{"compound": "ordered Mg₀.₆Zn₀.₄S", "space_group": "Immm, orthorhombic", "system": "[010] axis strained by -3%, remaining dimensions unchanged", "method": "GGA-PBEsol", "average distance from each atom to its closest neighbor [Å]": 2.484, "shortest center-to-vertex distance in the Mg coordination polyhedron [Å]": 2.484, "distance from Mg to its farthest first-shell neighbor [Å]": 2.594}
{"compound": "ScHf₂Zr", "space_group": "Pmm2, orthorhombic", "system": "in the unit cell of LuHf₂Zr", "method": "GGA-PBEsol", "average distance from each atom to its closest neighbor [Å]": 3.139, "average of the 12 shortest interatomic distances from the Sc site [Å]": 3.188}
{"compound": "Li2VSe2", "space_group": "P-4m2", "system": "+6.75% shear strain between [001] and [100]", "method": "GGA-PBEsol", "average distance from each atom to its closest neighbor [Å]": 2.521, "shortest center-to-vertex distance in the Se coordination polyhedron [Å]": 2.499, "distance from Se to its farthest first-shell neighbor [Å]": 2.623}
{"compound": "MoReSe4", "system": "sheet", "method": "GGA-PBE", "average distance from each atom to its closest neighbor [Å]": 2.525, "geometric thickness (center to center of the outermost atoms) [Å]": 3.576, "a [Å]": 3.251, "b-axis length [Å]": 5.791, "average of the 3 shortest interatomic distances from the Se site [Å]": 2.549}
{"compound": "TeMoO₆", "space_group": "P4mm, tetragonal", "system": "in the unit cell of WMoO₆", "method": "GGA-PBE", "remark": "doubtful", "average distance from each atom to its closest neighbor [Å]": 1.858, "average of the 5 shortest interatomic distances from the Te site [Å]": 1.920}
{"compound": "GeSiC2", "space_group": "P-6m2", "system": "+1% uniaxial strain along [0001], other dimensions held", "method": "PBE+D3(BJ)", "average distance from each atom to its closest neighbor [Å]": 1.825, "shortest center-to-vertex distance in the Si coordination polyhedron [Å]": 1.825, "distance from Si to its farthest first-shell neighbor [Å]": 1.825}
{"compound": "GaVGe2", "space_group": "R3m", "system": "on the lattice of InVGe2", "method": "GGA-PBEsol", "average distance from each atom to its closest neighbor [Å]": 2.585, "average of the 13 shortest interatomic distances from the Ga site [Å]": 3.140}
{"compound": "BaSn₂P₂", "space_group": "I4/mmm, tetragonal", "system": "in the unit cell of BaZn₂P₂", "method": "GGA-PBEsol", "average distance from each atom to its closest neighbor [Å]": 2.584, "average of the 4 shortest interatomic distances from the Sn site [Å]": 2.809}
{"compound": "Li₂TaNbO₆", "space_group": "R3̄, rhombohedral", "system": "ε_biax = +2.4% in the (0001) plane, all other strains zero", "method": "GGA-PBEsol", "average distance from each atom to its closest neighbor [Å]": 2.013, "shortest center-to-vertex distance in the Li coordination polyhedron [Å]": 2.088, "distance from Li to its farthest first-shell neighbor [Å]": 2.088}
{"compound": "MgAl₂SnO₆", "space_group": "P3̄m1, trigonal", "system": "ε_biax = -3% in the (0001) plane, all other strains zero", "method": "PBE+D3(BJ)", "average distance from each atom to its closest neighbor [Å]": 1.867, "shortest center-to-vertex distance in the Mg coordination polyhedron [Å]": 2.060, "distance from Mg to its farthest first-shell neighbor [Å]": 2.060}
{"compound": "NaBiZr₂O₆", "space_group": "P4mm, tetragonal", "method": "GGA-PBE", "average distance from each atom to its closest neighbor [Å]": 2.116, "a [Å]": 5.857, "c-axis length [Å]": 4.301, "Zr-site bond distance averaged over the first neighbor shell [Å]": 1.952}
{"compound": "MnPtNi₆", "space_group": "Fm3̄m, cubic", "system": "[001] axis strained by +1.5%, remaining dimensions unchanged", "method": "GGA-PBEsol", "average distance from each atom to its closest neighbor [Å]": 2.519, "shortest center-to-vertex distance in the Ni coordination polyhedron [Å]": 2.519, "distance from Ni to its farthest first-shell neighbor [Å]": 2.538}
{"compound": "CoPd₃Cu₂Sn₆", "space_group": "P3̄m1, trigonal", "system": "in the unit cell of CoAu₃Cu₂Sn₆", "method": "GGA-PBEsol", "average distance from each atom to its closest neighbor [Å]": 2.663, "average of the 8 shortest interatomic distances from the Pd site [Å]": 2.767}
{"compound": "ordered Sb₂Se₁.₅Te₁.₅", "space_group": "C2/m, monoclinic", "system": "strained +3% in shear between [010] and [100]", "method": "rev-vdW-DF2", "average distance from each atom to its closest neighbor [Å]": 2.909, "shortest center-to-vertex distance in the Sb coordination polyhedron [Å]": 2.820, "distance from Sb to its farthest first-shell neighbor [Å]": 3.163}
{"compound": "BaPd₂PAs", "space_group": "P4mm, tetragonal", "system": "strained +4.5% in shear between [001] and [100]", "method": "GGA-PBEsol", "average distance from each atom to its closest neighbor [Å]": 2.613, "shortest center-to-vertex distance in the Ba coordination polyhedron [Å]": 3.317, "distance from Ba to its farthest first-shell neighbor [Å]": 3.700}
{"compound": "SnGeSi10", "space_group": "Cm", "system": "+2.4% biaxial strain in the (001) plane, other dimensions held", "method": "GGA-PBEsol", "average distance from each atom to its closest neighbor [Å]": 2.408, "shortest center-to-vertex distance in the Si coordination polyhedron [Å]": 2.365, "distance from Si to its farthest first-shell neighbor [Å]": 2.583}
{"compound": "B₃Al₂Sb₅", "space_group": "I4̄m2, tetragonal", "system": "ε_biax = +1% in the (001) plane, all other strains zero", "method": "GGA-PBE", "average distance from each atom to its closest neighbor [Å]": 2.426, "shortest center-to-vertex distance in the Al coordination polyhedron [Å]": 2.637, "distance from Al to its farthest first-shell neighbor [Å]": 2.637}
{"compound": "orthorhombic InS", "system": "strained +3% in shear between [100] and [001]", "method": "GGA-PBEsol", "average distance from each atom to its closest neighbor [Å]": 2.516, "shortest center-to-vertex distance in the S coordination polyhedron [Å]": 2.516, "distance from S to its farthest first-shell neighbor [Å]": 2.577}
{"compound": "YSc₂In₃N₆", "space_group": "C2/m, monoclinic", "system": "[010] axis strained by +1.6%, remaining dimensions unchanged", "method": "GGA-PBEsol", "average distance from each atom to its closest neighbor [Å]": 2.261, "shortest center-to-vertex distance in the Y coordination polyhedron [Å]": 2.353, "distance from Y to its farthest first-shell neighbor [Å]": 2.407}
{"compound": "Sr₂N", "space_group": "R3̄m, rhombohedral", "system": "[0001] axis strained by +2.4%, remaining dimensions unchanged", "method": "GGA-PBEsol", "average distance from each atom to its closest neighbor [Å]": 2.580, "shortest center-to-vertex distance in the Sr coordination polyhedron [Å]": 2.580, "distance from Sr to its farthest first-shell neighbor [Å]": 2.580}
{"compound": "TiSiC₂", "space_group": "P6₃mc, hexagonal", "system": "strained +1.12% in shear between [11̄00] and [0001]", "method": "GGA-PBE", "average distance from each atom to its closest neighbor [Å]": 1.924, "shortest center-to-vertex distance in the C coordination polyhedron [Å]": 1.886, "distance from C to its farthest first-shell neighbor [Å]": 2.122}
{"compound": "MgLaHg₂", "space_group": "Fm3̄m, cubic", "system": "[110] axis strained by +2%, remaining dimensions unchanged", "method": "GGA-PBE", "average distance from each atom to its closest neighbor [Å]": 3.217, "shortest center-to-vertex distance in the La coordination polyhedron [Å]": 3.239, "distance from La to its farthest first-shell neighbor [Å]": 3.253}
{"compound": "MgSiO₃", "space_group": "Cm, monoclinic", "system": "ε_biax = +1.5% in the (100) plane, all other strains zero", "method": "GGA-PBEsol", "average distance from each atom to its closest neighbor [Å]": 1.752, "shortest center-to-vertex distance in the Mg coordination polyhedron [Å]": 1.833, "distance from Mg to its farthest first-shell neighbor [Å]": 2.387}
{"compound": "ordered Cd₀.₅Zn₀.₅S", "space_group": "P3m1, trigonal", "system": "[0001] axis strained by +2%, remaining dimensions unchanged", "method": "GGA-PBEsol", "average distance from each atom to its closest neighbor [Å]": 2.392, "shortest center-to-vertex distance in the Cd coordination polyhedron [Å]": 2.501, "distance from Cd to its farthest first-shell neighbor [Å]": 2.541}
{"compound": "TaV₂ Laves phase", "space_group": "Fd3̄m, cubic", "system": "ε_biax = +3.6% in the (001) plane, all other strains zero", "method": "GGA-PBE", "average distance from each atom to its closest neighbor [Å]": 2.704, "shortest center-to-vertex distance in the Ta coordination polyhedron [Å]": 2.977, "distance from Ta to its farthest first-shell neighbor [Å]": 3.163}
{"compound": "GaAlNAs", "space_group": "P3m1, trigonal", "system": "in the unit cell of GaAlNP", "method": "GGA-PBEsol", "average distance from each atom to its closest neighbor [Å]": 2.022, "average of the 4 shortest interatomic distances from the As site [Å]": 2.325}
{"compound": "ZrSnSe₄", "space_group": "I4̄, tetragonal", "system": "in the unit cell of ZrSnS₄", "method": "GGA-PBEsol", "average distance from each atom to its closest neighbor [Å]": 2.527, "average of the 2 shortest interatomic distances from the Se site [Å]": 2.535}
{"compound": "PtTaRu2", "space_group": "Fm-3m", "system": "on the lattice of TiTaRu2", "method": "GGA-PBE", "average distance from each atom to its closest neighbor [Å]": 2.710, "average of the 8 shortest interatomic distances from the Pt site [Å]": 2.710}
{"compound": "Mo₂S₂SeTe", "space_group": "P3m1, trigonal", "system": "ε_biax = +3% in the (0001) plane, all other strains zero", "method": "PBE+D3(BJ)", "average distance from each atom to its closest neighbor [Å]": 2.503, "shortest center-to-vertex distance in the Mo coordination polyhedron [Å]": 2.429, "distance from Mo to its farthest first-shell neighbor [Å]": 2.719}
{"compound": "ordered W₀.₂₅Mo₀.₇₅Se₂", "space_group": "P6̄m2, hexagonal", "system": "ε_biax = +1.5% in the (0001) plane, all other strains zero", "method": "rev-vdW-DF2", "average distance from each atom to its closest neighbor [Å]": 2.552, "shortest center-to-vertex distance in the Mo coordination polyhedron [Å]": 2.550, "distance from Mo to its farthest first-shell neighbor [Å]": 2.550}
{"compound": "ordered Sn₀.₅Ge₀.₅O", "system": "two-dimensional crystal, εxx = +2.4%, other strain components zero, x ∥ shortest lattice vector", "method": "GGA-PBE", "average distance from each atom to its closest neighbor [Å]": 1.997, "geometric thickness (center to center of the outermost atoms) [Å]": 2.548, "distance from Ge to its farthest first-shell neighbor [Å]": 1.981}
{"compound": "fluorite-type AuAl₂", "system": "in the unit cell of AuGa₂", "method": "GGA-PBEsol", "average distance from each atom to its closest neighbor [Å]": 2.641, "average of the 4 shortest interatomic distances from the Al site [Å]": 2.641}